First-principles data

AgGaP2SeS5 [P1] was studied in r2SCAN+D3(BJ), where its mean electron effective mass equals 0.35 electron masses.

A Te_Br center in PtCl2Br2 [P-1] (1 in 14) was studied in LDA, where its calculated widest gap near the Fermi level equals 0.371 eV and its calculated gap between filled and empty levels equals 0.000 eV.